Simulation summary

KCo3Te3 in C2/m by r2SCAN+rVV10 -> maximum local magnetic moment 1.95 Bohr magnetons, net magnetization 0.00 T, energetic preference for ferromagnetism over the lowest-lying alternative ordering -11 meV per magnetic atom
Sr2RuTcO6 in P21/c by r2SCAN -> maximum local magnetic moment 1.45 Bohr magnetons, net magnetization 0.00 T, magnitude of the spin polarization at the Fermi level 0.0 %, energetic preference for ferromagnetism over the lowest-lying alternative ordering -101 meV per magnetic atom
K2Ni2F9 in P1 by r2SCAN+U -> maximum local magnetic moment 0.88 Bohr magnetons, net magnetization 0.06 T, energetic preference for ferromagnetism over the lowest-lying alternative ordering 8 meV per magnetic atom
Ti3V3Sn2 in R32 by r2SCAN -> maximum local magnetic moment 1.74 Bohr magnetons, net magnetization 0.00 T, magnitude of the spin polarization at the Fermi level 0.0 %, energetic preference for ferromagnetism over the lowest-lying alternative ordering -18 meV per magnetic atom
Ba2FeRuO6 in Fm-3m by r2SCAN+U -> maximum local magnetic moment 3.98 Bohr magnetons
HgReF6 in P4/m by r2SCAN -> maximum local magnetic moment 1.41 Bohr magnetons, net magnetization 0.00 T, energetic preference for ferromagnetism over the lowest-lying alternative ordering -54 meV per magnetic atom
LiCo2F6 in P1 by r2SCAN+U -> maximum local magnetic moment 3.10 Bohr magnetons, net magnetization 0.11 T, energetic preference for ferromagnetism over the lowest-lying alternative ordering -64 meV per magnetic atom
EuAg4Al in P-6m2 by r2SCAN -> maximum local magnetic moment 6.89 Bohr magnetons, net magnetization 0.67 T, magnitude of the spin polarization at the Fermi level 29 %, energetic preference for ferromagnetism over the lowest-lying alternative ordering 5 meV per magnetic atom
Rb2NbVH6 in P-3m1 by r2SCAN+rVV10 -> maximum local magnetic moment 1.57 Bohr magnetons, net magnetization 0.00 T
Co2Mn3O8 in R-3m by r2SCAN -> maximum local magnetic moment 2.52 Bohr magnetons, net magnetization 0.26 T, energetic preference for ferromagnetism over the lowest-lying alternative ordering -116 meV per magnetic atom
La2MnGe4 in Amm2 by r2SCAN -> maximum local magnetic moment 3.46 Bohr magnetons, net magnetization 0.00 T, magnitude of the spin polarization at the Fermi level 0.0 %, energetic preference for ferromagnetism over the lowest-lying alternative ordering -30 meV per magnetic atom
NiMn2Cr2O8 in P1 by r2SCAN (remark: the magnetic order is undecided) -> maximum local magnetic moment 2.39 Bohr magnetons, net magnetization 0.19 T
ThUSb4 in P4mm by r2SCAN+rVV10 -> maximum local magnetic moment 2.26 Bohr magnetons, net magnetization 0.00 T, magnitude of the spin polarization at the Fermi level 0.0 %, energetic preference for ferromagnetism over the lowest-lying alternative ordering -111 meV per magnetic atom
GdRe2Si2 in I4/mmm by r2SCAN -> maximum local magnetic moment 7.10 Bohr magnetons, net magnetization 0.98 T, magnitude of the spin polarization at the Fermi level 1 %, energetic preference for ferromagnetism over the lowest-lying alternative ordering 2 meV per magnetic atom
K2Mn3F12 in R3m by r2SCAN+U (remark: the magnetic order is undecided) -> maximum local magnetic moment 4.04 Bohr magnetons, net magnetization 0.20 T, energetic preference for ferromagnetism over the lowest-lying alternative ordering -2 meV per magnetic atom
CrFe2Ge2Sb in Amm2 by r2SCAN -> maximum local magnetic moment 2.32 Bohr magnetons, net magnetization 0.77 T, magnitude of the spin polarization at the Fermi level 10 %, energetic preference for ferromagnetism over the lowest-lying alternative ordering 26.4 meV per magnetic atom